Computed values

Crystal & Space group & Case & Functional & Remark & Result \\
\hline
(001)-stacked superlattice of MgO and ZnO, both in the sodium chloride structure & - & alternating 2 and 2 cation layers, zero stress, P4/nmm, pseudocubic a ≤ b, monodomain at 0 K, clamped & DFT (PBEsol) & not checked against measurements; r2SCAN+rVV10 misses the rise in permittivity seen in real (Be,Mg)O films & effective dielectric permittivity across the layers for a field swing of ±1 MV/cm 15.1; field-induced out-of-plane polarization at 1 MV/cm 1.25 μC/cm²; stored energy density U at 1 MV/cm along the stacking direction 0.62 J/cm³ \\
near-interfacial C_i defect in the Al$_{2}$O$_{3}$-on-4H-SiC(0001) structure & - & d = 0.6 Å into a-Al$_{2}$O$_{3}$, interface 2 (4H-SiC C face, (000$\bar{1}$)), 1C+1O bonded at charge +2, 1Al+1C+1O bonded at charge -4 & TASK & one site in one model; includes a wider rearrangement of the stack; the same calculation in HSE06 missed its lab check & effective Hubbard correlation energy U of the defect at charge +1 -2.58 eV; effective Hubbard correlation energy U of the defect at charge 0 4.76 eV \\
Ge(GeH$_{3}$)$_{3}$-GeH$_{3}$ germanium cluster model with its Ge-Ge bond oxidized by H$_{2}$O$_{2}$ and NH$_{3}$ in aqueous solution & - & microsolvated by 3 additional waters, 1 M etchant with its components preassociated, oxidation in a single step & r2SCAN-D4/SMD//B3LYP-D4 & this method missed its lab check; ωB97M-V's barriers for Ge and SiGe are far above those from measured etch rates & Gibbs free energy barrier at 25 °C (largest rise from the reactants or any preceding minimum) 91.9 kJ/mol; decadic logarithm of the Eyring–Polanyi rate per bond in s⁻¹ at 25 °C with the pre-formed etchant complex at 1 mol dm⁻³ -3.3 \\
α-cristobalite SiO2(101) with 4.9 single silanols per nm² & - & reaction O-Ni(C5H5)* + H2O + H2O → O-Ni(OH)* + CpH + H2O (co-reactant's ligand exchange; following O-H* + NiCp2 → O-Ni(C5H5)* + CpH; the grafted Ni is bonded to one O of the surface), 1.63 nm² cell & r2SCAN+rVV10 & this method missed its lab check on barriers; a higher saddle may lie on the way; a spin crossing wasn't calculated; the path was followed in a higher electronic state & E$_{a}$ (relative to the adsorbed state) 1.79 eV; TS energy vs. separated reactants 0.02 eV; barrier for the back reaction of the adsorbed products 0.69 eV; overall energy barrier including desorption (largest rise from any state to a later one) 2.56 eV \\
HfCpCl adsorbed on Si-terminated HfSi(210) (axes b < c < a) & - & - & rev-vdW-DF2 & - & Bader charge on the adsorbate (net) 0.20 e; ΔWF on adsorption, 1.07 nm² per adsorbate -0.59 eV; highest harmonic wavenumber of the adsorbate 3150 cm-1 \\
amorphous In-Zn-O with In:Zn = 5:1 & - & Zn atom (bonded to 5 O; to 4 O without the defect; 3.92 Å from the defect) at an O vacancy (charge +2; the missing O was bonded to 4 In; nearest metals In at 2.0 Å, In at 2.5 Å, In at 2.9 Å, In at 3.0 Å and Zn at 3.2 Å) & DFT (r2SCAN) & not checked against measurements; a learned potential made the glass; includes a lasting rearrangement of the glass; without the cell's charged background, about 0.2 eV higher per unit of positive charge; with the core hole its sign may differ & initial-state Zn 1s core-level shift (CLS) from the mean Zn binding energy in the defect-free film -0.69 eV; Zn 1s binding energy shift in the initial-state approximation, relative to the same atom without the defect -0.36 eV \\
O grain boundary diffusion along the Σ9 (221)[1$\bar{1}$0] symmetric tilt boundary in fcc Ir & - & - & RPBE & the same calculation in r2SCAN missed its lab check & diffusion activation energy along [1$\bar{1}$0], including any defect formation 0.41 eV; diffusion activation energy along [11$\bar{4}$], including any defect formation 2.03 eV; change in diffusion activation energy from bulk to boundary (direction of lowest activation energy) -2.22 eV; lowest grain-boundary diffusion activation energy relative to bulk, including the segregation energy -3.08 eV \\
ZrSiO4 & I41/amd & vacancy of O, net spin 1 μB at charge -1 and 0 μB at charge -2, in a metastable form at charge -1 & r2SCAN + one-dimensional multiphonon theory with HSE06 coupling & the spin is unsure; a lower electronic state was found; the repulsion is overstated; such values missed their lab check badly, and real capture can be far faster & direct NMP electron capture cross section, 300 K, charge state -1 1.8e-21 cm² \\
anatase titania & - & Ti vacancy, net magnetization 1 μB (q = -1), 0 μB (q = -2), metastable geometry for q = -1 & HISS + one-dimensional multiphonon theory with HSE06 coupling & one charge is never the lowest (negative U); the host also self-traps holes; from an extrapolated curve; near or past the s-wave limit, so it only shows fast capture; such values missed their lab check badly, and real capture can be far faster & hole capture cross-section σ$_{p}$ at 300 K via direct multiphonon emission, defect charge q = -2 before capture 2.5e-14 cm² \\
fluorinated bixbyite In$_{2}$O$_{3}$(111) (3.4 bridging F nm⁻²) & - & recoil ejection of O from the surface, outward normal impulse on the oxygen atom, bound to the surface via 3 indium neighbors and recessed 0.63 Å from the highest atom, 1.78 nm² simulation cell at 0 K & DFT (r2SCAN) & - & mean length of its O-In bonds to the surface before the kick 2.13 Å; Bader effective charge of the struck oxygen atom before momentum transfer -1.21 e; mean Bader charge on the bonded In neighbors before the kick 1.93 e \\
TiN(111)/orthorhombic Hf$_{0.5}$Zr$_{0.5}$O$_{2}$/TiN(111) stack with 5.6 additional O atoms per nm² & - & Ti atom (bonded to 1 C at 2.09 Å and 5 N at 2.10 to 2.17 Å; bonded to the added C; 2.3 Å into the electrode from the electrode's outer plane that the polarization points towards) at C on N's site (1.1 Å into the electrode from the electrode's outer plane that the polarization points towards) in a stack & PBEsol ΔSCF on r2SCAN geometries & atoms' shifts narrowly missed their lab check; one small model of the interface; the oxide has a head-to-head domain wall & defect-induced shift in the Ti 2p binding energy of the same atom -0.10 eV; initial-state Ti 2p binding energy shift relative to the same atom in the defect-free structure -0.17 eV; ΔE$_{B}$^final(Ti 2p), screening term only, vs. the same atom without the defect 0.07 eV \\
a shorted capacitor of wurtzite Al0.67Sc0.33N (0001) between Mo(110) electrodes & - & 8 cation planes thick, ordered alloy with zigzag chains of the rarer cation, bcc Mo strained to fit the film, single domain, with 1/3 F added for each outermost cation at its top interface, polarized toward the top interface, at the interface that the polarization points away from & r2SCAN+rVV10 & not checked against measurements & interlayer spacing between the last cation layer of the film and the first electrode layer 2.55 Å; Δz$_{buckling}$ (first electrode layer) 0.29 Å; areal Bader charge density of the nearer half of the electrode 3.37 e/nm²; mean Bader charge q$_{Bader}$ of the film's outermost N -2.01 e; furthest extent of the film's nitrogen beyond its last cation layer towards the electrode 0.87 Å \\
WO$_{3}$ in the amorphous state & - & reaction W-O + NH3 → W-NH2 + H-O of one molecule with one W-O bond, typical W–O site, d = 1.7 Å, attacked W coordinated by 5 O, leaving O coordinated by 1 W & transition-state theory on r2SCAN+rVV10 & not checked against measurements; a learned potential made the glass; its cells are open ones, with large voids; the search is unsure in glasses with a metal; the attacked bond doesn't fully break; no tunnelling or back reaction & log10 of the rate constant in s⁻¹ from the pre-reaction complex at 400 °C 0.4; base-10 logarithm of the per-bond reaction rate in s⁻¹ under equilibrium with the gas phase (p = 1 bar, T = 400 °C) 0.4; log10 of the rate constant in s⁻¹ from the pre-reaction complex at 900 °C 6.1; base-10 logarithm of the per-bond reaction rate in s⁻¹ under equilibrium with the gas phase (p = 1 bar, T = 900 °C) 3.5 \\
zinc-blende gallium(III) arsenide & - & diffusion of As-site S via As vacancies, path: the lowest for long-range travel, charge -2 & DFT (PBEsol) & a rival form or path lies close; the same calculation in r2SCAN missed its lab check & minimum eigenvalue of ΔP$_{ij}$ = P$_{ij}$(saddle) − ⟨P$_{ij}$(ground state)⟩, averaged over orientations, P being the elastic dipole tensor (positive for expansion) -19.8 eV; middle eigenvalue of ΔP = P$_{saddle}$ − ⟨P$_{ground}$ state⟩, with ⟨ ⟩ the average over orientations (positive for lattice expansion) 1.4 eV; max. principal value of the migration dipole tensor, transition state minus orientational average of the ground state (> 0 for expansion) 5.1 eV \\
corundum (aluminium oxide) & - & Ge–Ca complex (Ge$_{Al}$–Ca$_{Al}$), charge 0, atom: Ca with 6 O at 2.07 to 2.33 Å, part of the defect & r2SCAN ΔSCF & such values missed their lab check, which had only other elements & Ca 2p XPS chemical shift vs. Ca on the Al site (q = -1) 0.58 eV; initial-state Ca 2p binding-energy shift with respect to the Ca_Al defect with charge -1 0.60 eV; final-state contribution to the Ca 2p core-level shift relative to Ca on the Al site in charge state -1 -0.02 eV \\
the reaction Pt(CH3)(CO)2* → Pt(CO)2* + CH3* on Pt(111) & - & - & harmonic transition-state theory on r2SCAN+rVV10//rev-vdW-DF2 & the same calculation in rev-vdW-DF2 missed its lab check on barriers; the barrier may be too low, as DFT didn't follow the whole path; an earlier saddle may be higher & log10 of the reverse rate coefficient in s⁻¹ per surface site at 300 °C, for unit coverages of the reacting species 6.5 \\
COOH(ads) on CO-precovered Mo(110) with a CO areal density of 7.1 × 10^14 cm⁻² & - & slab area 1.12 × 10⁻¹⁴ cm² per cell & rev-vdW-DF2 & - & nearest surface Mo distance from adsorbate O 2.17 Å; nearest surface Mo distance from adsorbate C 2.16 Å; longest intra-adsorbate O-C bond length 1.34 Å; O–H bond length in the adsorbate 0.99 Å \\
Mg/Nb co-doped tetragonal HfO$_{2}$ (P42/nmc) with 3.12% Mg and 6.25% Nb on the cation sites & - & fully relaxed, single Hf$_{29}$Nb$_{2}$MgO$_{64}$ SQS & r2SCAN+rVV10 & this method missed its lab check & relative energy (polar Pca2_1 phase = 0) 63.7 meV per formula unit \\
hydroxylated monoclinic HfO2(-111), with 2.3 terminal OH, 2.3 bridging OH and 2.3 H2O per nm² & - & reaction O-H* + SiCl4 → O-SiCl3* + HCl (first ligand exchange), 1.31 nm² cell & r2SCAN+rVV10 & other bonds change too & final length of the Si-O bond formed in the reaction 1.57 Å \\
cubic dysprosium(III) oxide & - & Mg atom occupying a Dy lattice site, substitutional 8a site bonded to 6 O, mean bond length at the site 2.28 Å, atoms exchanged with the pure elemental phases & r2SCAN with HSE06 band edges & the guest's 4f shell is frozen; not checked against measurements & formation energy with the Fermi level at midgap 3.85 eV \\
one Cs atom on free-standing monolayer 1H-MoS2 with Nb in place of one Mo & - & - & r2SCAN+rVV10 & this method missed its lab check & E$_{ads}$ at the most favorable site, referenced to the isolated atom, positive for binding 4.01 eV; saddle-point energy for permeation relative to the free atom 11.59 eV; formation energy at the most stable site, referenced to bulk Cs -3.24 eV; saddle-point energy for Cs permeation through the sheet, relative to bulk Cs 12.37 eV; relative energy of the deepest site (zero: adatom on pristine sheet) -1.84 eV; energy of the penetration transition state referenced to the adatom on the pristine sheet 13.77 eV \\
InP (indium(III) phosphide) & F$\bar{4}$3m & ordered alloy formed by replacing 1 out of every 8 In atoms with Sn, In$_{7}$SnP$_{8}$ (F$\bar{4}$3m), uncharged cell & DFT (r2SCAN) & - & lattice constant a$_{avg}$ expressed for the parent unit cell 5.942 Å \\
NbC & Fm-3m & Os migration by the interstitial mechanism & PBEsol on r2SCAN geometries & not checked against measurements; the ideal crystal is unstable in this method & migration barrier in all three dimensions 1.16 eV; highest saddle-point energy along the Os diffusion path relative to bulk Os 10.28 eV \\
Ag (elemental silver) & Fm$\bar{3}$m & freestanding 1.19-nm-thick (111)-oriented thin film, 5 layers of atoms, upper face decorated with ordered oxygen adatoms at an areal density of 6.9 nm⁻² & PBEsol on rescaled r2SCAN geometries & this method missed its lab check on elements' work functions & mean work function φ (upper and lower surfaces) 5.53 eV \\